Simulation summary

crystal, symmetry, case, method, remark, result
orthorhombic CuCdVO4, #63, -, hybrid DFT (HSE06), -, calculated minimum direct energy gap 2.40 eV; calculated band gap including spin-orbit coupling 2.30 eV
orthorhombic Nd3S2I5, #62, -, r2SCAN+rVV10, 4f moments left out, net magnetic moment μ 0.00 μB per atom
orthorhombic ZrPdSb, #62, (101) facet, DFT (r2SCAN), -, surface energy 1.20 J/m2
tetragonal Hf2Si (dihafnium silicide), #140, (211) facet, DFT (PBEsol), -, surface energy 2.33 J/m2